Simulation summary

We ran DFT-PBEsol on the band of the O-H stretch of OH bonded to Si (one mode per cell) at the reacting site before the step O-SiMe3* + MoO2Cl2 → O-MoO2Cl* + SiMe3Cl (earlier: SiMe3(NMe2) binds at O-H and loses NMe2 as HNMe2) on α-cristobalite SiO2(101) slab bearing 4.9 single silanols (≡Si-OH) per square nanometer of surface (1.6 nm² cell) (remark: such values missed their lab check in r2SCAN+rVV10) and found that its harmonic vibrational frequency is 3651 cm^-1.
When a gain peak (mostly the C-O stretch of CO bonded to W; the lower in wavenumber of 2 such) in the infrared difference spectrum (after less before, reacting groups only, field normal to the surface, 20 cm-1 line width) of the step W(CO)6 → W(CO)5* + CO* on Mo(110) (clean) (1.1 nm² cell) is calculated with r²SCAN+rVV10 (remark: such values missed their lab check in r2SCAN+rVV10; the product may have lower forms), the harmonic vibrational frequency is 2062 cm^-1.
We ran RPBE at r²SCAN's lattice on Sc on Hf's site next to Si on Hf's site in HfO2 in Pca21 (charge -2, C1 symmetry, local vibrational mode: the only one, mainly a stretch of O-Si) (remark: its lab check passed, but had no case like this; may lie within the host's longitudinal optical band) and found that its harmonic frequency is 787 cm^-1.
We ran rev-vdW-DF2 on the band of the umbrella of CH3 bonded to N (3 modes per cell) at the reacting site after the step N-H* + Hf(NEtMe)4 → N-Hf(NEtMe)3* + HNEtMe on Si(100)-(2×1) surface made up of H–Si–Si–NH2 dimers with all NH2 groups on one side of the row (1.2 nm² cell) (remark: the product may have lower forms) and found that its intensity-weighted ⟨ν̃_harm⟩ is 1396 cm^-1.